DFT results

Compound & Space group & Case & Functional & Remark & Result \\
\hline
KAlSe$_{2}$ & I$\bar{4}$2d, no. 122 & - & r2SCAN+rVV10 & - & calculated smallest direct gap 3.317 eV \\
ZnMg$_{3}$ & P$\bar{6}$m2, no. 187 & - & PBEsol & without LO-TO splitting & top optical phonon 254 cm-1 \\
Ti3WIn2 & P4/mmm & - & PBEsol & doubtful & Drude plasma energy (along c) 1.738 eV \\
HfS$_{2}$BrCl & P1, no. 1 & - & rVV10 & - & bulk modulus 25 GPa \\
Li$_{3}$Sc$_{3}$Ag$_{3}$Al$_{2}$Ga & Imm2, no. 44 & -0.5% equibiaxial strain in (001) & PBEsol & - & lowest optical phonon at the zone centre (negative if imaginary) 75.79 cm⁻¹ \\
AgAl$_{3}$ & C2/c, no. 15 & - & N12 & - & volume 16.3 Å³/atom \\
HfTiV$_{4}$Mn$_{6}$ & I4/mmm, no. 139 & - & PBEsol & - & energy of mixing from TiV2Mn3 and HfV2Mn3 in the P4/mmm structure 6.190 meV/atom; Poisson's ratio (Hill average) 0.303; longitudinal speed of sound in a polycrystal 6.497 km/s; transverse speed of sound in a polycrystal 3.450 km/s; elastic Debye temperature 498.1 K \\
AlB2-type WB2 & P6/mmm & - & TPSS & - & density of states within about 0.4 eV of the Fermi level 0.434 states/eV per atom \\